DFT results

Q: What does GW (G₀W₀@r²SCAN) give for Mg$_2$SnSe$_4$ (I-42m)?
A: The theoretical band gap is 3.4 eV.

Q: What does SOGGA give for HfNbCSn (P-3m1)?
A: The theoretical band gap is 0.0 eV.